* SiMe3(NHSiMe3) adsorbed on α-cristobalite SiO2(101) with 4.9 F per nm², 0.61 intact molecules per nm²: rev-vdW-DF2//r2SCAN+rVV10 (remark: not checked against measurements) binding energy to the surface (negative if bound) -0.50 eV
* Al(CH3CH(CH2)CH3)2(CH3) adsorbed on Al-terminated D023-ZrAl3(110): optB88-vdW//rev-vdW-DF2 (remark: the same calculation in rev-vdW-DF2 missed its lab check; some starts fell apart, so it may be short-lived) ΔE_ads (negative for stable adsorption) -1.46 eV, formation energy relative to Al(s), CH4(g) and H2(g) 4.22 eV
* SiH3Cl/Si-terminated Mo3Si(110) with an Br precoverage of 7.4 nm⁻², cell cross-section 1.35 nm^2: RPBE//rev-vdW-DF2 (remark: the same calculation in rev-vdW-DF2 missed its lab check on clean surfaces) ΔE_ads (negative for stable adsorption) 0.13 eV
* AlCl3 on Al/Co-terminated CoAl(110) with 17.6 preadsorbed Co atoms per nm², cell cross-section 0.91 nm^2: rev-vdW-DF2 (remark: this method missed its lab check on clean surfaces; an adsorbed state may be short-lived; it may split as it lands) ΔE_ads (negative for stable adsorption) -2.25 eV
* WF6 on chlorine-treated α-Al2O3(0001) with 5.1/nm² terminal Cl and 5.1/nm² bridging OH, 0.73 intact molecules per nm²: ωB97M-V//r2SCAN+rVV10 (remark: not checked against measurements; at best metastable, as a reacted form is lower in r2SCAN+rVV10) binding energy to the surface (negative if bound) -0.25 eV
* adsorbed Ir(C2H4)2(acac) on iridium (211) carrying 2.2 B adatoms/nm², 1.82 nm² cell, acac: acetylacetonate: RPBE//rev-vdW-DF2 (remark: the same calculation in rev-vdW-DF2 missed its lab check on clean surfaces; it may split as it lands) ΔE_ads (negative for stable adsorption) -0.51 eV, change in adsorbate binding energy from the clean surface (positive = weakened, negative = strengthened) -0.05 eV
* RuF5 on NH-precovered Ru(0001) (7.9 NH/nm²), cell cross-section 1.02 nm^2: rev-vdW-DF2 (remark: this method missed its lab check on clean surfaces; the layer rearranges into a higher form than its reference, and a lower one may exist) ΔE_ads (negative for stable adsorption) -4.20 eV, change in adsorbate binding energy from the clean surface (positive = weakened, negative = strengthened) 0.23 eV
* CH3I on Si-terminated Mo5Si3(110): r2SCAN+rVV10//rev-vdW-DF2 (remark: the same calculation in rev-vdW-DF2 missed its lab check) ΔE_ads (negative for stable adsorption) -1.01 eV, formation energy relative to CH4(g), HI(g) and H2(g) -0.27 eV
* N2H4 adsorbed on bare GaAs(110), coverage 0.74 per nm², intact: rev-vdW-DF2//r2SCAN+rVV10 (remark: the same calculation in r2SCAN+rVV10 missed its lab check) binding energy to the surface (negative if bound) -1.25 eV
* N2O adsorption on the pristine TiN(111) slab with Ti termination, 1.08 intact molecules per nm²: vdW-DF2 (remark: the same calculation in r2SCAN+rVV10 missed its lab check; the program warned about an electronic state; may include a change of the slab's magnetic state; at best metastable, as a reacted form is lower in r2SCAN+rVV10) binding energy to the surface (negative if bound) -3.71 eV
* SiF4 adsorbed on fluorinated rutile SnO2(110), with 4.7 terminal F and 4.7 bridging F per nm², coverage 0.78 per nm², intact: r2SCAN+rVV10 (remark: not checked against measurements; depends on the slab's thickness) binding energy to the surface (negative if bound) -0.40 eV
* HNMe2 adsorbed on zinc-blende ZnS(110), with one H2S for each top Zn, a third of them split into SH and H, 0.82 intact molecules per nm²: rev-vdW-DF2//r2SCAN+rVV10 (remark: not checked against measurements; the surface is metastable, as it has a lower form; at best metastable, as a reacted form is lower in r2SCAN+rVV10) binding energy to the surface (negative if bound) -0.43 eV
* β-Si3N4(0001) with 6.0 Cl and 6.0 NH per nm² and adsorbed OH, 0.67 intact molecules per nm²: RPBE-D3//r2SCAN+rVV10 (remark: not checked against measurements; at best metastable, as a reacted form is lower in r2SCAN+rVV10) binding energy to the surface (negative if bound) -0.34 eV
* Al(CH3CH(CH2)CH3)3 adsorbed on Al/Sc-terminated Al3Sc(111) precovered with 2.5 (Cp) per nm², cell cross-section 2.03 nm^2: r2SCAN+rVV10//rev-vdW-DF2 (remark: the same calculation in rev-vdW-DF2 missed its lab check on clean surfaces) ΔE_ads (negative for stable adsorption) -1.11 eV
* CH3C(CH2)NH2 adsorbed on Al/Cu-terminated η2-CuAl(001) (axes b < c < a): optB88-vdW//rev-vdW-DF2 (remark: the same calculation in rev-vdW-DF2 missed its lab check) ΔE_ads (negative for stable adsorption) -2.11 eV, formation energy relative to CH4(g), NH3(g) and H2(g) 1.11 eV
* acetylacetone (enol) adsorbed on GaN(10-10), with one OH on each top Ga and one H on each top N, coverage 1.01 per nm², intact: rev-vdW-DF2//r2SCAN+rVV10 (remark: not checked against measurements) binding energy to the surface (negative if bound) -0.62 eV